r²SCAN+rVV10 run on Hg₂BrF₂ (P1̄) finished: distance to the next valence band = 0.06 eV
r²SCAN run on NbO(AsO₄) (Pnma) finished: distance to the next valence band = 0.00 eV